DFT results

ZnSiN2 in No. 160 by PBE+D4 => incompressibility 178 GPa